Computed values

breakdown of CH₃N(C)CH₂ already adsorbed on copper (111) into CH₃NC* and CH₂* was studied in optB88-vdW//rev-vdW-DF2 (remark: not checked against measurements), where its reaction energy E_rxn, non-interacting separate adsorbates equals 0.05 eV.
Within rev-vdW-DF2, CCCHO* → CHCC* + O* on Mo(111) (remark: not checked against measurements) is found to have a reaction energy E_rxn, non-interacting separate adsorbates of -0.88 eV.
Within rev-vdW-DF2, the reaction Mo((CH3)3CN)(N(CH3)2)2* → Mo(N(CH3)2)2* + (CH3)3CN* on Si-terminated hexagonal MoSi2(10-11) (remark: this method puts whole depositions too far uphill) is found to have a reaction energy E_rxn, non-interacting separate adsorbates of -0.85 eV.
The etch step NF3(g) → F (on 3 Ag) + NF2 (near the surface, with no covalent bond to it) (NF3 breaking its N-F bond) on bare Ag(111) (1.15 nm² cell) was studied in RPBE//r²SCAN+rVV10 (remark: not checked against measurements; the path was followed in a higher electronic state), where its ΔE_rxn (separated reactants → product) equals -0.50 eV.
the reaction H2O* + O* → 2 OH* on Ir(211) was studied in r²SCAN+rVV10//rev-vdW-DF2 (remark: not checked against measurements), where its reaction energy E_rxn, non-interacting separate adsorbates equals -0.52 eV.
The reaction [C2F3O2]* + HfCp(NMe2)3 → NMe2* + [C2F3O2]Hf(C5H5)(NMe2)2* (HfCp(NMe2)3 = (cyclopentadienyl)tris(dimethylamido)hafnium) at a full inhibitor layer of CF3COOH (bound by CF3COOH + OH* → C2O2F3* + H2O; 4.2 per nm²) on a-HfO₂ with a surface OH coverage of 6.7 per nm² (simulation cell cross-section 1.19 nm²) was studied in rev-vdW-DF2//r²SCAN+rVV10 (remark: not checked against measurements; one patch of a glass that a learned potential made), where its final-state energy with products adsorbed, relative to reactants at infinite separation equals -0.06 eV.
The reaction HfCp2Me2 → Hf(C5H5)2Me* + Me* (HfCp2Me2 = bis(cyclopentadienyl)dimethylhafnium) at a full inhibitor layer of pyridine (bound by pyridine → C5H4N* + ½ H2; 4.7 per nm²) on bare W(110) (1.48 nm² cell) was studied in optB88-vdW//r²SCAN+rVV10 (remark: not checked against measurements; the reference layer relaxed to a lower form), where its final-state energy with products adsorbed, relative to reactants at infinite separation equals 0.63 eV.
the surface reaction cyclo[C(CH₂CH₃)(SiI₂)CHCHCHCH]* → cyclo[C(CH₂CH₃)(SiI)CHCHCHCH]* + I* on a δ-Ni₂Si(100) surface terminated by Ni (axes chosen so that b < a < c) was studied in r²SCAN+rVV10//rev-vdW-DF2 (remark: not checked against measurements), where its reaction energy E_rxn, non-interacting separate adsorbates equals -0.74 eV.
Within RPBE//rev-vdW-DF2, breakdown of CCHC(O)CHC already adsorbed on ruthenium (0001) into CCHCO* and CHC* (remark: not checked against measurements) is found to have a reaction energy E_rxn, non-interacting separate adsorbates of 0.14 eV.
Within RPBE//rev-vdW-DF2, cyclo[CH(SiCl₂)CHCHCHCH](ads) → C5H5(ads) + SiCl₂(ads) over Si-terminated Mo₃Si (110) (remark: not checked against measurements) is found to have a reaction energy E_rxn, non-interacting separate adsorbates of 0.13 eV.
The reaction [C5H7O2]* + MoO2Cl2 → Cl* + [C5H7O2]MoO2Cl* at a full inhibitor layer of acetylacetone (enol) (bound by Hacac + OH* → C5H7O2* + H2O; 3.6 per nm²) on amorphous Al2O3 with 7.2 OH per nm² (1.11 nm² cell) was studied in r²SCAN+rVV10 (remark: not checked against measurements; a product has no bond to the surface, and might desorb; one patch of a glass that a learned potential made; the slab has a lower form), where its final-state energy with products adsorbed, relative to reactants at infinite separation equals -1.15 eV.
Within rev-vdW-DF2, the reaction CHCHCHCHCHCH2CHC* → CHCHCHCHCHCHCHC* + H* on Al-terminated θ-CuAl2(001) (remark: not checked against measurements) is found to have a reaction energy E_rxn, non-interacting separate adsorbates of 0.21 eV.
The reaction O-H* + Hf(NMe2)4 → O-Hf(NMe2)3* + HNMe2 (Hf(NMe2)4 = tetrakis(dimethylamido)hafnium) at a full inhibitor layer of methanesulfonic acid (bound by MeSO3H + OH* → CH3SO3* + H2O; 3.4 per nm²) on amorphous SiO2 with 4.1 OH per nm² (1.45 nm² cell) was studied in rev-vdW-DF2//r²SCAN+rVV10 (remark: not checked against measurements; one patch of a glass that a learned potential made; the slab has a lower form), where its overall reaction energy, separated reactants to separated products equals -0.22 eV.
Within rev-vdW-DF2, SiCl* → Cl* + Si* on Rh(211) (remark: not checked against measurements) is found to have a reaction energy E_rxn, non-interacting separate adsorbates of -0.41 eV.
The etch step (*Si)2(*SiF)GeF + F(g) → (*Si)2GeF2 + *SiF• (F• breaking the Ge-Si dimer bond, from the Ge side) on Si₀.₅Ge₀.₅(100)-(2×1) with its dimer atoms each bearing one F (four-coordinate germanium site, initial bond distances 1.74 Å to fluorine and 2.40, 2.41 and 2.46 Å to silicon, 1.22 nm² cell) was studied in HSE06-D3(BJ)//r²SCAN+rVV10 with a ωB97M-V cluster correction (remark: not checked against measurements; one random arrangement of the alloy), where its ΔE_rxn (separated reactants → product) equals -3.03 eV.
Within optB88-vdW//rev-vdW-DF2, the dissociation of adsorbed Ta(NH)Br to adsorbed TaBr and NH on N-terminated ε-TaN(101̄1) (remark: this method puts whole depositions too far uphill) is found to have a reaction energy E_rxn, non-interacting separate adsorbates of 0.31 eV.
Within optB88-vdW//rev-vdW-DF2, the reaction CHNH* → CNH* + H* on Al/Sc-terminated Al3Sc(111) (remark: not checked against measurements) is found to have a reaction energy E_rxn, non-interacting separate adsorbates of 0.56 eV.
Within r²SCAN+rVV10//rev-vdW-DF2, CH₂CH* → C₂H₂* + H* on Al/Rh-terminated RhAl(110) (remark: not checked against measurements) is found to have a reaction energy E_rxn, non-interacting separate adsorbates of -0.52 eV.
Within rev-vdW-DF2, cyclo[CCHCHCHCH]* → CHCHCHCCH* on Al-terminated RuAl(100) (remark: not checked against measurements) is found to have a reaction energy E_rxn, non-interacting separate adsorbates of 0.77 eV.
The etch step (*Si)2SiF2 + F2(g) → (*Si)SiF3 + *SiF (F2 breaking the Si-Si back bond; once the site has reacted with 1 HF) on Si(111) with one H on each top Si atom (1.15 nm^2 surface supercell) was studied in HSE06-D3(BJ)//r²SCAN+rVV10 (remark: not checked against measurements), where its lowest reaction energy found among the sites, separated reactants to product equals -7.32 eV.
Within r²SCAN+rVV10//rev-vdW-DF2, the elementary step CH₃NC(CH₃)(O)NCH₃* + O* → CH₃NC(CH₃)(O)NCH₂* + OH* on Co(0001) (remark: not checked against measurements) is found to have a reaction energy E_rxn, non-interacting separate adsorbates of -0.18 eV.
The reaction Si-C + NH3 → Si-NH2 + H-C of one molecule with one Si-C bond in a-SiC:H with 42 at.% H (modeled as Si₄₀C₄₄H₆₀) (at a representative 1.91 Å Si–C bond, with the attacked Si coordinated by 4 C, and the leaving C by 1 H and 3 Si at 107°, 111° and 115° to that bond) was studied in rev-vdW-DF2 on r²SCAN+rVV10 geometries (remark: the same calculation in r2SCAN+rVV10 missed its lab check on reaction energies; the glass is a bond-switching model; other bonds change too), where its ΔE_r with respect to the isolated gas molecule and the empty glass host (exothermic if < 0) equals 2.48 eV.
The reaction N-H* + Ru(EtCp)2 → N-Ru(EtCp)* + EtCpH (Ru(EtCp)2 = bis(ethylcyclopentadienyl)ruthenium) at a full inhibitor layer of butylamine (bound by BuNH2 → C4H11N*; 1.7 per nm²) on amorphous Si3N4 with 4.3 NH2 and 4.3 NH per nm² (1.16 nm² cell) was studied in HSE06-D3(BJ)//r²SCAN+rVV10 (remark: not checked against measurements; its edge-sharing tetrahedra may be unusually reactive; one patch of a glass that a learned potential made; the slab has a lower form), where its final-state energy with products adsorbed, relative to reactants at infinite separation equals 1.11 eV and its overall reaction energy, separated reactants to separated products equals 1.91 eV.
Within HSE06-D3(BJ)//r²SCAN+rVV10 with a ωB97M-V cluster correction, the etch step (*Ge)2GeCl2 → the surface without it + GeCl2(g) (GeCl2 leaving; once the site has reacted with 1 HCl) on Ge(100)-(2×1) surface with every surface dimer terminated by one Cl per atom (1.28 nm^2 surface supercell) (remark: not checked against measurements; includes the strain of a crowded layer) is found to have a reaction energy to the adsorbed products, before desorption of 1.39 eV.
the elementary step CHCHCHCCH* → CHCHCH* + CHC* on Si-terminated RhSi(011) in the MnP structure (b < a < c setting) was studied in optB88-vdW//rev-vdW-DF2 (remark: not checked against measurements), where its reaction energy E_rxn, non-interacting separate adsorbates equals 0.19 eV.
Within r²SCAN+rVV10//rev-vdW-DF2, the reaction cyclo[CH2CH2CHCHCH]* → CpH* + H* on Si-terminated IrSi(011) (axes b < a < c) (remark: not checked against measurements) is found to have a reaction energy E_rxn, non-interacting separate adsorbates of -0.05 eV.
Within r²SCAN+rVV10//rev-vdW-DF2, the reaction CN* → C* + N* on Al-terminated γ-TiAl(110) (remark: not checked against measurements; the slab's lower magnetic state isn't used) is found to have a reaction energy E_rxn, non-interacting separate adsorbates of -1.60 eV.
Within optB88-vdW//rev-vdW-DF2, loss of one H atom from adsorbed MoH₂ to the surface, forming MoH* and H*, on Si-terminated Mo₅Si₃(110) (remark: this method puts whole depositions too far uphill) is found to have a reaction energy E_rxn, non-interacting separate adsorbates of -0.05 eV.
Within rev-vdW-DF2, loss of one I atom from adsorbed SiI₄ to the surface, forming SiI₃* and I*, on Si-terminated NbSi₂(101̄2) (remark: not checked against measurements) is found to have a reaction energy E_rxn, non-interacting separate adsorbates of -1.67 eV.
Within r²SCAN+rVV10//rev-vdW-DF2, amidine formation on Ni(111) via Me-amd(ad) + NH₃(ad) → HMe-amd(ad) + NH₂(ad) (HMe-amd: N,N'-dimethylacetamidine, Me-amd: N,N'-dimethylacetamidinate) (remark: not checked against measurements) is found to have a reaction energy E_rxn, non-interacting separate adsorbates of 0.40 eV.
Within optB88-vdW//rev-vdW-DF2, the dissociation of adsorbed CH₃CH₂CH₂ into adsorbed CH₃CH₂CH and adsorbed H on the Ru/Si-terminated (110) surface of CsCl-type RuSi (remark: not checked against measurements) is found to have a reaction energy E_rxn, non-interacting separate adsorbates of 0.48 eV.
Within r²SCAN+rVV10//rev-vdW-DF2, the reaction CH3C(CH2)NH2* → CH2C(CH2)NH2* + H* on Si-terminated CoSi2(111) (remark: not checked against measurements) is found to have a reaction energy E_rxn, non-interacting separate adsorbates of -0.30 eV.